r²SCAN+rVV10//rev-vdW-DF2 run on *Mo(HI)(NH) → *Mo(NH) + *HI on β-Mo2N(001) (Mo/N-terminated) (remark: the same calculation in rev-vdW-DF2 missed its lab check) finished: activation energy from the adsorbed reactant = 0.44 eV
r²SCAN+rVV10//rev-vdW-DF2 run on Ru(C2H5)(CO)2* dissociation into Ru(CO)2* and C2H5* on Ru(10-15) (remark: the same calculation in rev-vdW-DF2 missed its lab check) finished: activation energy from the adsorbed reactant = 0.28 eV
RPBE//rev-vdW-DF2 run on Al(CH3)Cl2* dissociation into AlCl2* and CH3* on Mo(321) finished: activation energy from the adsorbed reactant = 0.37 eV, transition-state level on the energy profile, with the gas-phase reactant as zero = -1.45 eV
RPBE//rev-vdW-DF2 run on MoOCl(ads) → MoCl(ads) + O(ads) on hexagonal MoSi2(10-11) (Si termination) finished: activation energy from the adsorbed reactant = 0.09 eV
r²SCAN+rVV10//rev-vdW-DF2 run on decomposition of adsorbed SiHOC(CF3)(CHC(CF3)(O)) to adsorbed hfac and SiH on Cu(111), hfac: hexafluoroacetylacetonate (remark: the same calculation in rev-vdW-DF2 missed its lab check) finished: activation energy from the adsorbed reactant = 0.72 eV
r²SCAN+rVV10//rev-vdW-DF2 run on breakdown of RhCl(CO)2* into RhCl(CO)* and CO* on an Rh(111) surface carrying a preadsorbed B layer of 23.8 atoms per nm², 1.01 nm² of surface per periodic cell (remark: the same calculation in rev-vdW-DF2 missed its lab check on clean surfaces' barriers; the surface itself rearranges; an adsorbed state may be short-lived; it may split as it lands; the layer has a lower arrangement that the search missed; the barrier may be too high, as the path starts above the reactants' lowest state; the layer rearranges into a lower form than its reference; the slab's lower magnetic state isn't used) finished: activation energy from the adsorbed reactant = 0.84 eV
optB88-vdW//rev-vdW-DF2 run on dissociation of adsorbed SiF3N(CH3)2 into adsorbed SiF2N(CH3)2 and adsorbed F on the Si-terminated (021) surface of C49-TiSi2 (indexed with a < c < b) (remark: the same calculation in rev-vdW-DF2 missed its lab check; DFT didn't follow the whole path) finished: activation energy from the adsorbed reactant = 0.60 eV, transition-state level on the energy profile, with the gas-phase reactant as zero = -0.03 eV
r²SCAN+rVV10//rev-vdW-DF2 run on elementary step *Al(CH3CH(CH2)CH3)(acac) → *Al(CH3CH(CH2)CH3) + *acac on the Al/Co termination of CoAl(110), acac: acetylacetonate (remark: the same calculation in rev-vdW-DF2 missed its lab check; the program warned about an electronic state; the saddle has no imaginary mode on a rigid slab; DFT didn't follow the whole path; the slab's lower magnetic state isn't used) finished: activation energy from the adsorbed reactant = 0.86 eV
rev-vdW-DF2 run on dissociation of adsorbed SiHOC(CH3)(CHC(CH3)(O)) into acac* and SiH* on Ir(211), acac: acetylacetonate (remark: this method missed its lab check) finished: activation energy from the adsorbed reactant = 0.52 eV
optB88-vdW//rev-vdW-DF2 run on the reaction Al(N(CH3)2)2Cl* → Al(N(CH3)2)Cl* + N(CH3)2* on Al-terminated Al3Ta(110) (remark: the same calculation in rev-vdW-DF2 missed its lab check) finished: activation energy from the adsorbed reactant = 0.99 eV, transition-state level on the energy profile, with the gas-phase reactant as zero = -2.14 eV
RPBE//rev-vdW-DF2 run on dissociation of adsorbed CH2OH into adsorbed CH2 and OH on the Si-terminated CoSi2(111) surface finished: activation energy from the adsorbed reactant = 0.46 eV
rev-vdW-DF2 run on surface reaction BHBr2_ads → BHBr_ads + Br_ads on single-crystal W(110) (remark: this method missed its lab check) finished: activation energy from the adsorbed reactant = 0.05 eV, transition-state level on the energy profile, with the gas-phase reactant as zero = -2.77 eV
r²SCAN+rVV10//rev-vdW-DF2 run on surface reaction CH3NH2* → CH2NH2* + H* on the Si-terminated PtSi(011) surface (axes b < a < c) (remark: the same calculation in rev-vdW-DF2 missed its lab check; the barrier may be too low, as DFT didn't follow the whole path; a much lower path may exist) finished: activation energy from the adsorbed reactant = 1.71 eV, transition-state level on the energy profile, with the gas-phase reactant as zero = -0.05 eV